First-principles data

When a nanosheet of CoI3 (C2/m) (3-layer slab) is calculated with rVV10, the ionization potential is 5.5 eV.
When CaBiO2I(100) surface (I4mm) (4.0 Å slab) is calculated with DFT (LDA), the specific surface energy is 0.6 J m-2.
We ran PET-OMat-S (machine-learned potential) on CdInSbSe(11-20) surface (R3m) (13.4 Å slab) and found that its specific surface energy is 0.2 J m-2.
When a neutral Si vacancy (site 3 of 5) in ordered Ge0.6875Si0.3125 (Cm) (periodic cell with 48 atoms) is calculated with DFT-r2SCAN, the average outward relaxation of the first-neighbor shell around the defect is -0.163 Å and the maximum atomic displacement in the host lattice is 0.229 Å.